Calculated properties

formula, space group, theory, remark, ΔE relative to P4/mbm [meV/atom]
HfSrO3, Pnma, DFT-r2SCAN, -, -11.09
Sr2ZrSnO6, Fm-3m, AM05, doubtful: it includes the strain energy of another functional's geometry, 22.52
Sr2MgWO6, I4/m, DFT-PBEsol, -, -184.1